First-principles data

Task: estimate the r2SCAN on HSE06 geometries result for a vacant Zr site in baddeleyite (zirconium(IV) oxide) (charge -3, spin 1/2, about C1 symmetry, nucleus: Zr with 7 O at 2.07 to 2.25 Å, 3.2 Å from the atom with the most spin) (remark: this charge is never the stable one).
Answer: ⁹¹Zr quadrupole coupling constant CQ -19.9 MHz and spin density integrated over the atom's Voronoi cell -0.003 electrons

Task: estimate the PBEsol on HSE06 geometries result for Nb in an interstitial position in diamond cubic elemental silicon (charge 0, spin 1/2, about C3v symmetry, nucleus: Si with 4 Si at 2.36 Å, 5.93 Å from the atom with the most spin, mean of 3 alike) (remark: sensitive to the k-mesh; the isotropic part lacks core polarization).
Answer: ²⁹Si Fermi contact term -11.8 MHz and anisotropic part b of the silicon-29 hyperfine interaction (where A∥ = a + 2b) -1.03 MHz

Task: estimate the PBEsol + non-self-consistent spin-orbit coupling on rescaled r2SCAN geometries result for a free-standing 1.26 nm thick (10-10) film of WC (P-6m2) (10 atomic layers, unlike faces with the top one C-terminated, 300 K, current along [1-210]) (remark: not checked against measurements; functionals differ widely on its moments).
Answer: width-normalized ballistic conductance at ΔEF = -0.2 eV 13.7 G₀/nm, width-normalized ballistic conductance at ΔEF = -0.1 eV 13.0 G₀/nm, width-normalized ballistic conductance at ΔEF = +0.1 eV 10.7 G₀/nm and width-normalized ballistic conductance at ΔEF = +0.2 eV 9.13 G₀/nm

Q: What does rev-vdW-DF2//r2SCAN+rVV10 give for the removal of one surface atom as SiO(g) on 4H-SiC(0001), with one H on each top Si atom, after adsorbing 1.0 O per nm² (0.98 nm² cell) (remark: not checked against measurements; an upper bound; on the hexagonally stacked one of this polytype's two terraces)?
A: The E_removal (easiest site found, any ligands from the surface) is 6.46 eV.

Task: estimate the ωB97M-V//ωB97X-D3(BJ) result for the gas-phase dissociation SiHMe(OEt)⁺ → SiH(OEt)⁺ + CH3 (remark: not checked against measurements).
Answer: energy of dissociation at 0 K 4.21 eV

Q: What does r2SCAN give for interstitial O in amorphous InGaZnO4 (cooled at 270 K/ps) (at a site where it rests at charge 0 as a peroxide ion, with O bonded to Ga at 1.90 Å, Ga at 2.04 Å, and O bonded to In at 2.31 Å, Zn at 2.31 Å, In at 2.63 Å, Fermi level at the conduction band minimum, against ½O2) (remark: a learned potential made the glass; not checked against measurements, and a related check on crystals missed; one site in one model)?
A: The formation energy of the defect in the 0 charge state is 0.68 eV and the formation energy of the defect in the -2 charge state is -0.81 eV.

Q: What does rev-vdW-DF2 give for cyclo[C(O)CCHCH2CCHCHCH2] adsorbed on Rh(211)?
A: The q_ads (Bader) is -0.76 e, the adsorption-induced work function shift Δφ for a surface area of 1.07 nm² per adsorbate is -0.92 eV and the highest harmonic vibrational frequency of the adsorbate is 3067 1/cm.

Q: What does RPBE//r2SCAN+rVV10 give for the etch step *Hf + *OH + HCl(g) → *Hf-Cl + H2O(g) (HCl turning OH into H2O) on monoclinic HfO2(-111) slab with a hydroxylated surface, OH densities 2.3 per nm² (terminal) and 2.3 per nm² (bridging) (periodic surface cell, 1.31 nm² in area) (remark: not checked against measurements; a better way to the gas may need less; other bonds change too)?
A: The product desorption energy is 2.05 eV.